At the r2SCAN molecular dynamics level, the recoil ejection of CuI from the surface of clean Cu(111) surface after addition of 4.6 I/nm² (CuI kicked as a unit along the outward surface normal, shared ligands included, bound by 9 Cu-Cu and 2 I-Cu bonds, Cu 2.22 Å below the topmost atom, 0.66 nm² supercell, T = 0 K, one 6.109 eV recoil trajectory) shows a surface-normal KE of CuI at 190.18 fs of 1.90 eV, a surface-normal KE of CuI at 226.05 fs of 1.65 eV, a surface-normal KE of CuI at 261.74 fs of 1.43 eV, a surface-normal KE of CuI at 309.57 fs of 1.09 eV, a surface-normal KE of CuI at 363.38 fs of 0.66 eV and a surface-normal KE of CuI at 429.15 fs of 0.34 eV.